DFT results

Task: estimate the r2SCAN result for interstitial Ar in CoSi2 in Fm-3m (remark: not checked against measurements; a host atom left its site as it relaxed; may depend on the cell's size).
Answer: formation energy relative to the most stable Ar site in the extreme Co-rich limit, where a native defect has zero formation energy 3.34 eV, formation energy relative to the most stable Ar site in the extreme Si-rich limit, where a native defect has zero formation energy 4.28 eV and formation energy above that of the most favorable Ar site, for chemical potentials at the middle of their allowed range 3.81 eV